Computed values

r2SCAN gives Ag substituting for Co at the Σ11 (113)[1-10] symmetric tilt grain boundary in fluorite CoSi2 (2.13 solute atoms per nm²) a shortest Ag-Si distance of 2.46 Å, a shortest Ag-Co distance of 2.74 Å and an expansion normal to the boundary, relative to the clean one of 0.21 Å.